First-principles data

Crystal & Space group & Method & Result \\
\hline
Ra2Cu2Cm2Ti2O11 & P4/mmm & r2SCAN+U & average Bader volume of Ra 24.3 Å^3; average Bader volume of Cu 10.2 Å^3; mean Bader volume per curium atom 16.3 Å^3; average Bader volume of Ti 6.6 Å^3; average Bader volume of O 12.1 Å^3 \\
orthorhombic LiBa2Si3 & #70 & r2SCAN & average Bader volume of Li 4.2 Å^3; average Bader volume of Ba 29.7 Å^3; average Bader volume of Si 32.9 Å^3 \\
monoclinic LiSrB3S6 & #9 & r2SCAN & average Bader volume of Li 4.0 Å^3; average Bader volume of Sr 19.5 Å^3; average Bader volume of B 4.3 Å^3; average Bader volume of S 32.6 Å^3 \\
tetragonal Fe2Zn3 & #139 & r2SCAN & average Bader volume of Fe 12.4 Å^3; average Bader volume of Zn 13.1 Å^3 \\